First-principles data

## GaPd2Ba (11-20) surface in R-3m, No. 166, 6.6 Å thick film
PET-OMat-S (machine-learned potential) results
surface energy: 0.73 J/m²

## Zn2GeTe4 (101) surface in I-42m, No. 121, 16.0 Å thick film
PBEsol results
surface energy: 0.30 J/m²

## InAg2Y3 (101) surface in P4/mmm, No. 123, 6.8 Å thick film
PET-OMAD-S (machine-learned potential) results
surface energy: 1.17 J/m²

## CoIr (001) surface in I4_1/amd, No. 141, 3.7 Å thick film
r²SCAN results
remark: doubtful: it includes the strain energy of another functional's geometry
surface energy: 2.72 J/m²

## Co2NiGa3 in P4/mmm, (110) surface, 7.9 Å film
HISS results
remark: doubtful: it includes the strain energy of another functional's geometry
surface energy: -0.01 J/m²

## TlBaSb (10-10) surface in P6_3mc, No. 186, 16.7 Å thick film
HSE06 results
remark: doubtful: it includes the strain energy of another functional's geometry
surface energy: 0.64 J/m²

## RuTiO3 (110) surface in P2_1/m, No. 11, 10.8 Å thick film
r²SCAN results
surface energy: 1.23 J/m²

## GaFe3Ta2 (10-10) surface in P6_3/mmc, No. 194, 8.3 Å thick film
SevenNet-l3i5 (machine-learned potential) results
surface energy: 2.22 J/m²